Computed values

* Al1 As1 O20 Si2 Y8 (P1), (10-1) surface: DFT-r2SCAN surface energy γ 1.20 J/m^2
* Fe1 Li15 N1 O7 (Cm): DFT-HSE06 calculated band gap 3.92 eV
* ordered InSe0.25S0.75 (Pmn21): r²SCAN+rVV10 volume per atom 30.2 A^3/atom
* Li1 N2 Sc1 Sr1 (P21/c): DFT-r2SCAN net spin moment 0.00 μ_B/atom
* Ba2 F10 Mg3 (C2/m): DFT-r2SCAN density 4.51 g/cm^3, energy relative to the most stable decomposition products -3 meV atom⁻¹, energy of cohesion 5.19 eV per atom
* As4 Ge1 Hg2 Si1 (I-4), interstitial hydrogen atom: the study of a defect (r²SCAN+rVV10, against HSE06's band edges) defect formation energy at mid-gap under the most favorable growth conditions 1.11 eV
* Y5Al12GeN18 (Pm), no spin: r²SCANh volume per atom 12.2 A^3/atom
* Zr2CN (Fd-3m): DFT-r2SCAN Wulff shape elongation 1, flatness of the equilibrium crystal habit 1, area-averaged γ of the equilibrium crystal shape (ECS) 1.62 J/m^2, energy of formation of a 5 nm nanocrystal -1.336 eV per atom
* Sn1 Ta1 W2 (P4/nmm): DFT-r2SCAN calculated band gap 0.00 eV
* Ag1 Al1 Ta1 (Cmme): DFT-r2SCAN formation energy from the elements -0.15 eV per atom
* CsCl-type FeSi, (221) surface, spin-unpolarized: DFT-PBEsol work function Φ 4.75 eV
* In1 Mg8 Se3 Te6 (P1): HSEsol calculated band gap 1.40 eV
* Ga14 Ge1 N16 Zn1 (P-4m2): HSEsol volume per atom 11.2 A^3/atom
* Nb1 O6 Rb3 Sr2 (C2/m): r²SCAN+rVV10 bulk modulus B0 77 GPa
* As1 O2 (Pnma): r²SCAN+rVV10 hole self-trapping energy 0.97 eV, depth of the in-gap state of the self-trapped hole 2.64 eV
* Ag1 Cs1 S1 Te2 Zr1 (Pnma), (100) surface: r²SCAN+rVV10 (remark: may be polar) surface energy γ 0.64 J/m^2
* Ni3 Si1 (Pm-3m): DFT-r2SCAN shear modulus of elasticity 117 GPa, elastic modulus (E) 302 GPa [experiment: Young's modulus 139.3 GPa]
* Pb1 Pt1 Tl1 (P4/mbm): r²SCAN+rVV10 calculated band gap 0.00 eV
* CeAl2N3 (Cmc21): r²SCANh volume per atom 12.9 A^3/atom
* Ca3Ga2As2S2 (R-3m): DFT-HSE06 calculated band gap 0.95 eV
* F1 O2 V1 (Cc), (11-1) surface: r²SCAN+rVV10 surface energy γ 0.62 J/m^2
* B1 Ni2 (Fm-3m): DFT-r2SCAN shear modulus of elasticity 83 GPa, elastic modulus (E) 223 GPa
* Ce1 Nb3 O9 (Pna21): DFT-r2SCAN (remark: the magnetic order is undecided) net spin moment 0.08 μ_B/atom
* Ga1 Nb7 S16 (P1), spin-unpolarized: r²SCAN+rVV10 density 4.26 g/cm^3, energy of cohesion 5.22 eV per atom, electronic density of states at the Fermi level N(EF) 0.389 per eV per atom
* NbSi2P4 (P63/mmc): DFT-r2SCAN net spin moment 0.09 μ_B/atom
* Au1 Hg3 Pd4 (P4/mmm): DFT-r2SCAN volume per atom 17.1 A^3/atom
* Pd4VMo7N6 (R3m), (0001) surface: DFT-r2SCAN surface energy γ 1.48 J/m^2
* Ce1 Hf1 O16 Th6 (F-43m): DFT-r2SCAN volume per atom 14.3 A^3/atom
* Ga5 La3 Nb1 O14 (C2): DFT-r2SCAN (remark: the magnetic order is undecided) maximum local moment m_max 0.43 μ_B, magnetisation μ0M 0.04 T, energy change from FM to the most stable non-FM ordering 0.0 meV per magnetic atom
* As1 Ga2 Ge2 Te1 (P-3m1): DFT-r2SCAN density 5.23 g/cm^3, energy relative to the most stable decomposition products 44 meV atom⁻¹, energy of cohesion 3.35 eV per atom
* Ge1 In1 O3 (P-31m), neutral oxygen vacancy, oxygen-rich environment: DFT-r2SCAN E_form 4.13 eV
* Ba1 La2 Sr2 Te6 Y1 (P-4m2): r²SCAN+rVV10 net spin moment 0.00 μ_B/atom